First-principles data

Within GGA-PBEsol, ITeY (space group P4/nmm) is found to have a harmonic average of the effective mass of holes over crystal directions of 0.354 m_0, a G_VRH of 8.48 GPa, an isotropic Young's modulus in the Voigt–Reuss–Hill (VRH) scheme of 24.14 GPa, a second-order elastic constant C11 of 63.03 GPa and a second-order elastic constant C12 of 54.40 GPa.